DFT results

PBEsol gives In2GaP2Sb (P3m1) a formation energy per atom of -0.18 eV atom⁻¹.